Computed values

With DFT-PBEsol, we obtain for Hf2Zr3S10 (space group I4/mmm) a density of states N(E) averaged over approximately EF ± 0.4 eV of 0.244 states/eV per atom.